{"compound": "intermediate in the aqueous cleavage of the Hf-O bond of Hf(OH)3-OAl(OH)2(H2O) (a cluster model of doped or mixed HfO2) by HF with H3O⁺", "system": "3 further explicit waters, etchant at 1 mol/L, its parts already together, a path on which the metal first binds the new group; at this point: with the bond whole and a new group other than water on the metal", "method": "B3LYP-D4/C-PCM", "Hf(central)–O(leaving) bond length [Å]": 2.183, "interatomic distance between Hf and F in the new bond [Å]": 1.981, "new bond–leaving group bond angle [deg]": 85}